Calculated properties

Calculations on perovskite SrZrO3 with 1 In for Zr and 1 Nb for Zr in 8 formula units (lowest arrangement found, stress-free, space group P-1) with r²SCAN+rVV10 (remark: not checked against measurements) yield a mean bond length of In of 2.148 Å, a shortest bond of In of 2.118 Å, an effective coordination number of In of 5.9, a largest displacement of In from its ideal site of 0.00 Å and a largest displacement of O from its ideal site of 0.46 Å.

Calculations on a Ti-on-Ga substitution in β-Ga2O3 [C2/m, No. 12] (charge 0, spin 1/2, on the Ga site with 6 O at a mean 2.00 Å, about Cs symmetry, nucleus: Ga with 4 O at 1.82 to 1.86 Å, 3.32 Å from the atom with the most spin, mean of 2 alike) with PBEsol on HSE06 geometries yield a quadrupole coupling eQVzz/h of ⁶⁹Ga of 14.1 MHz and a net spin on the atom (in its Voronoi cell) of 0.002 electrons.

Calculations on the elementary step CH3N(CH)CH* → CH3NCH* + CH* on RuAl(110) with mixed Al/Ru termination with harmonic transition-state theory on r²SCAN+rVV10//rev-vdW-DF2 (remark: the same calculation in rev-vdW-DF2 missed its lab check on barriers; the slab's lower magnetic state isn't used) yield a log10 of the forward rate constant in s⁻¹ (200 °C) of 8.0, a log10 of the forward rate constant in s⁻¹ (300 °C) of 8.9, a log10 of the forward rate constant in s⁻¹ (400 °C) of 9.5 and a log10 of the backward rate constant in s⁻¹ (300 °C, per site at unit coverages) of -3.0.

Calculations on a Zn atom (neighbours O at 1.98, 2.00 and 2.05 Å; H at 1.62 Å; nearest metal Zn at 3.00 Å; 1.62 Å from the defect) at an O vacancy with one H 2.9 Å away (charge -1; as H on metal; the missing O was bonded to 1 Ga and 2 Zn; the metals nearest to the vacant site are Ga at 1.5 Å, Zn at 1.7 Å, Zn at 1.8 Å, Zn at 2.7 Å and Ga at 3.3 Å) in amorphous In-Ga-Zn-O (In:Ga:Zn = 1:3:6) with r²SCAN ΔSCF (remark: not checked against measurements; a learned potential made the glass; metals trap two of the electrons, and in HSE06 such forms are almost never as stable as charge +1; without the cell's charged background, about 0.2 eV higher per unit of positive charge) yield a core-level Zn 2p binding-energy shift (relative to its element's mean in the defect-free film) of -0.04 eV.

Calculations on an Au-on-Te substitution in alpha-TeO2 (in the growth that favours it most, with chemical potentials relative to the elements of 0 eV for Au and -0.97 eV for Te) with r²SCAN with HSE06 band edges (remark: an unsure finite-size correction; not checked against measurements) yield a formation energy with Fermi level at valence band top (charge -5) of 16.91 eV.

With DFT (r2SCAN), we obtain for interstitial Cl in Nb2N [P-31m] (another low site, Cl next to 6 Nb and 1 N, host N displaced off the lattice sites, 2.07 Å from the nearest ideal Nb site) (remark: rough, from a coarse k-mesh) a relaxation volume of 13.9 Å³.

With transition-state theory on r²SCAN+rVV10, we obtain for the etch step (*Si)(*SiH)2Si• + CHF3(g) → (*Si)(*SiH)2SiF + CHF2(g) (the dangling bond taking F from CHF3) on H-Si(110) surface with each top Si atom singly terminated (1.25 nm² cell) (remark: this method missed its lab check on barriers; semilocal DFT tends to lower or remove radicals' barriers) a log10 of the rate of crossing the barrier in s⁻¹ (from the gas at 1 Torr, per free site, 25 °C) of -13.3, a log10 of the rate of crossing the barrier in s⁻¹ (from the gas at 1 Torr, per free site, 250 °C) of -6.2, a log10 of the rate of crossing the barrier in s⁻¹ (from the gas at 1 Torr, per free site, 600 °C) of -2.2, a log10 of the rate constant of crossing the barrier in s⁻¹ (from the adsorbed state, 25 °C) of -5.5 and a log10 of the rate constant of crossing the barrier in s⁻¹ (from the adsorbed state, 250 °C) of 2.5.

With DFT (r2SCAN), we obtain for InN (P63mc) with C on 2.78% of the In sites (8.9×10²⁰ cm⁻³) (periodic array of neutral dopants, at the undoped r2SCAN lattice, site symmetry m, no spin-orbit coupling) (remark: not checked against measurements) a Fermi level above the conduction band edge (undoped host with as many electrons in rigid bands) of 1.582 eV and a density of states at the Fermi level (undoped host with as many electrons in rigid bands) of 1.7e+21 per eV per cm³.

Calculations on a 3-atom antimony cluster supported on hydroxylated α-Al2O3(0001) bearing 15.3 bridging OH per square nanometre (lowest form found, unreacted with the surface) with DFT-PBEsol (remark: the same calculation in r2SCAN+rVV10 missed its lab check; the flat form isn't level) yield a binding energy per atom against isolated adatoms (positive if bound) of 1.69 eV, an energy to detach one atom as an isolated adatom of 2.35 eV and a binding energy per atom against free atoms (positive if bound) of 2.29 eV.

Calculations on a Nb-on-Ti substitution in antiferrodistortive SrTiO3 (charge +1, atom: Sr with 12 O at 2.65 to 2.88 Å, 3.4 Å from the defect) with HSE06 ΔSCF on r²SCAN geometries (remark: such values missed their lab check, which had only other elements) yield a core-level Sr 3d binding-energy shift (relative to the perfect crystal) of 0.06 eV.

Calculations on the aqueous cleavage of the Si-Cl bond of Si(SiH3)3-Cl (a cluster model of silicon after a halogen's etch) by HF (4 further explicit waters, etchant at 1 mol/L, associative path) with LC-ωPBE-D3(BJ)/SMD//B3LYP-D4 (remark: this method missed its lab check) yield a Gibbs energy of the reactant complex relative to the separated reactants (25 °C) of 27.7 kJ/mol, a Gibbs energy of the first transition state relative to the separated reactants (Si-F forms and H transfer, 25 °C) of 34.5 kJ/mol, a Gibbs energy of the intermediate relative to the separated reactants (adduct, 25 °C) of 16.0 kJ/mol, a Gibbs energy of the second transition state relative to the separated reactants (Si-Cl breaks, 25 °C) of 46.6 kJ/mol and a Gibbs energy of the product complex relative to the separated reactants (25 °C) of -4.4 kJ/mol.

With DFT-PBEsol, we obtain for Co/Cu(2 ML)/Rh(111) (single adatom, pseudomorphic film) (remark: the added element's arrangement is assumed) a distance to the nearest Cu atom (at the easiest hop's saddle) of 2.28 Å, a height above the clean surface's outermost atom (at the easiest hop's saddle) of 1.61 Å, a Bader charge (at the easiest hop's saddle) of 0.11 e and a magnitude of its Hirshfeld spin moment (at the easiest hop's saddle) of 2.04 μB.

With PBE0-D3(BJ)//ωB97X-D3(BJ), we obtain for the homogeneous gas-phase protolytic reaction between Al(CH3)2Cl and CH3SH producing Al(CH3S)(CH3)Cl and CH4 (remark: the same calculation in ωB97M-V missed its lab check on activation energies) an activation enthalpy at 298 K (from separated reactants, singlet path) of -1.2 kJ/mol.

Calculations on Hf(NMe2)4 adsorbed on a free monolayer of MoSe2 (coverage 0.66 per nm², intact) with rev-vdW-DF2//r²SCAN+rVV10 (remark: not checked against measurements) yield an adsorption energy (negative if bound) of -0.65 eV.

Calculations on a Cl atom (bonded to 3 Co of the surface) of adsorbed atomic Cl on bare (0001)-oriented cobalt surface (coverage 1.19 per nm²) with r²SCAN on r²SCAN+rVV10 geometries yield a Bader charge of Cl (ground state) of -0.54 e, a Bader charge of Cl (with the core hole, counting its charge) of -0.05 e and an adsorbate's gain of Bader electrons with the core hole (which overstates the charge transfer) of 0.50.

Calculations on SiHOC(CH3)(CHC(CH3)(O))(a) → SiOC(CH3)(CHC(CH3)(O))(a) + H(a) on ruthenium(10-11) with r²SCAN+rVV10//rev-vdW-DF2 (remark: the same calculation in rev-vdW-DF2 missed its lab check; the saddle is mainly another motion than the bond's breaking) yield an activation barrier from the adsorbed reactant of 0.08 eV.

Calculations on gaseous Ni(CO)3(SMe2) (name: tricarbonyl(dimethyl sulfide)nickel) with G0W0@ωB97X-D3(BJ)//ωB97X-D3(BJ) (remark: not checked against measurements) yield a binding energy of occupied level 19 (counted from the highest, with levels of like energy grouped) of 23.4 eV, a binding energy of occupied level 20 (counted from the highest, with levels of like energy grouped) of 25.7 eV and a binding energy of occupied level 21 (counted from the highest, with levels of like energy grouped) of 34.5 eV.

Calculations on the band of the bend of OH bonded to Si (mixed with the Si-O stretch of OH bonded to Si; motion of the slab's own bonds; the lower in wavenumber of 2 such; one mode per cell) at the reacting site before the step O-SiMe3* + WF6 → O-WF5* + SiMe3F (earlier: SiMe3(NMe2) binds at O-H and loses NMe2 as HNMe2) on α-cristobalite SiO2(101) with a single-silanol density of 4.9 nm⁻² (1.6 nm² cell) with rev-vdW-DF2 (remark: not checked against measurements) yield an infrared intensity (per cell, field normal to the surface) of 0.2 km/mol.

With HISS, we obtain for an N vacancy with added F near the interface of Al2SiO5 on GaN(0001) (1.5 Å into the GaN from interface 1, the Ga face, (0001), of GaN against Al2SiO5) (remark: one site in one model; the defect moves or rebonds away from this site; not checked against measurements) a binding energy (positive if bound) relative to a free F atom (charge +1 before and after) of 3.65 eV.

Calculations on an Se atom replacing the N of an N dangling bond backed by two Si, near the Si3N4 interface on polar Al0.25Ga0.75N faces (3.3 Å into the amorphous Si3N4 from interface 1, the metal face, (0001), of Al0.25Ga0.75N against Si3N4) with TASK (remark: one site in one model; one charge is only metastable; the glass itself may hold the carrier; involves a charge at which the stack's own anions bond to each other; the carrier is trapped on other atoms nearby; the same calculation in HSE06 missed its lab check) yield a transition level above valence band of Al0.25Ga0.75N (+2/+1) of 0.40 eV and a transition level above valence band of Al0.25Ga0.75N (+2/0) of 0.41 eV.

Calculations on the reaction Si-H + CH3OH → Si-OCH3 + H2 of one molecule with one Si-H bond in amorphous hydrogenated silicon carbide (a-SiC:H) containing 42 at.% hydrogen (Si40C44H60 model) (mean over 3 typical bonds) with rev-vdW-DF2 on r²SCAN+rVV10 geometries (remark: barely checked against measurements; the glass is a bond-switching model; probably about 0.2 eV too low, to judge by coupled cluster on molecules) yield a transition-state energy (relative to the free gas and the empty glass) of 2.50 eV and an activation barrier (from the molecule's lowest state beside the bond) of 2.17 eV.

With r²SCAN+rVV10//rev-vdW-DF2, we obtain for HCl(ads) → Cl(ads) + H(ads) on NbSi2(10-12) (Si termination) with 9.1 Cl nm⁻² preadsorbed (1.53 nm² cell) (remark: not checked against measurements; the surface itself rearranges; the layer rearranges into a lower form than its reference; the layer rearranges into a higher form than its reference, and a lower one may exist; the layer has a lower arrangement that the search missed; the search may have missed a lower arrangement of the layer; may include a further rebuilding of the surface) a reaction energy (each species adsorbed separately) of -1.37 eV.

Calculations on Zr-for-Ru substitution in amorphous Ru50Zr50 (mean over sites) with PBEsol on r²SCAN geometries (remark: the same calculation in r2SCAN missed its lab check; a learned potential made the glass; only 1 site gave a value; sites were chosen for an easy hop of the host's atom) yield an activation energy of the vacancy hop relative to Ru's own (barrier difference less binding) of -0.38 eV.

Calculations on amorphous InGaZnO4 (quenching rate = 270 K/ps) with one O atom replaced by Cl (mean over sites, Fermi level at the conduction band minimum, against ½Cl2 and ½O2) with HSE06 (relaxed in HSE06) (remark: a learned potential made the glass; not checked against measurements) yield a formation energy (charge +1) of 1.85 eV.

Calculations on a single P adatom on W(211) with transition-state theory on PBEsol (remark: the same calculation in r2SCAN+rVV10 missed its lab check on barriers) yield a rate per path of hopping in the second easiest direction (25 °C) of 5.3e-09 s⁻¹, a rate per path of hopping in the second easiest direction (100 °C) of 8.5e-05 s⁻¹, a rate per path of hopping in the second easiest direction (250 °C) of 5.3 s⁻¹ and a rate per path of hopping in the second easiest direction (400 °C) of 2400 s⁻¹.

With HISS, we obtain for a La-on-Hf substitution adjacent to a Zr-on-Hf substitution in monoclinic HfO2 [P2_1/c, No. 14] (net spin 1 μB at charge 0 and 0 μB at charge -1) (remark: such values missed their lab check) a relaxation energy (charge 0, from the geometry of charge -1) of 1.29 eV, a Huang Rhys factor (charge 0, from the geometry of charge -1) of 39, an effective phonon energy (charge 0, along the 0/-1 configuration coordinate) of 28 meV, a relaxation energy (charge -1, from the geometry of charge 0) of 1.73 eV, a Huang Rhys factor (charge -1, from the geometry of charge 0) of 52 and an effective phonon energy (charge -1, along the 0/-1 configuration coordinate) of 30 meV.

Calculations on the homogeneous gas-phase protolytic reaction between SiI2(CH3)2 and HI producing SiI3CH3 and CH4 with PBE0-D3(BJ)//ωB97X-D3(BJ) yield a reaction enthalpy at 298 K of -71.0 kJ/mol.

With PW6B95-D3(BJ)//ωB97X-D3(BJ), we obtain for the gas-phase oxygen atom transfer (OAT) reaction of Pt(CH3)2(CO) with N2O forming PtO(CH3)2(CO) and N2 (remark: the same calculation in ωB97M-V missed its lab check on activation energies; a lower saddle may exist; a far lower saddle may exist) an activation enthalpy at 298 K (from separated reactants, singlet path) of 145.3 kJ/mol.

With LAK on r²SCAN geometries, we obtain for a Zn atom (bonded to 4 O; 3.45 Å from the defect) at an O vacancy holding one H (charge +1; as H on metal; the missing O was bonded to 1 In and 2 Ga; nearest metals Ga at 1.6 Å, Ga at 2.8 Å, In at 2.8 Å, In at 2.9 Å and Zn at 3.2 Å) in amorphous In-Ga-Zn oxide (In:Ga:Zn = 1:2:1) (remark: such values missed their lab check; a learned potential made the glass) a quadrupole coupling C_Q of ⁶⁷Zn of 25.5 MHz.

With DFT (r2SCAN), we obtain for a vanadium-on-Si substitution adjacent to interstitial C in 4H-SiC [P6_3mc, No. 186] (4H polytype, charge +3, Cs symmetry, local vibrational mode: the 3rd highest of 4, mostly of atoms other than the defect's C, in a phonon gap) (remark: its lab check passed, but had no case like this) a harmonic wavenumber of 677 cm-1, a harmonic wavenumber (¹³C in place of ¹²C at the defect's C) of 676 cm-1 and a harmonic wavenumber (¹³C in place of ¹²C at a C 1.41 Å from the defect's C) of 663 cm-1.

Calculations on a C atom (bonded to H, 2 C and Hf; one of 5 alike) of intact adsorbed HfCp(NMe2)3 on clean (010) face of orthorhombic NiSi (Pnma, shortest axis b) (coverage 0.44 per nm²) with r²SCAN ΔSCF on r²SCAN+rVV10 geometries (remark: not checked against measurements; the thin slab distorts; the surface is metastable, as it has a lower form) yield an initial-state part of the C 1s shift (relative to C bonded to H, 2 C and Hf in gaseous HfCp(NMe2)3, after adding the adsorbate-free surface's work function) of 1.65 eV.

Calculations on the reaction Ti(Me2amd)* + H(Me2amd)(g) → Ti(Me2amd)2* + H* (on O) (Me2amd = N,N'-dimethylacetamidinate) at a top Ti atom (originally bonded to 5 O) on clean rutile TiO2(110) surface (1.15 nm² cell) with ωB97M-V//r²SCAN+rVV10 (remark: not checked against measurements; a state may be metastable; crowded by its periodic images; sensitive to the slab's thickness) yield a reaction energy of the ligand's uptake of -0.40 eV.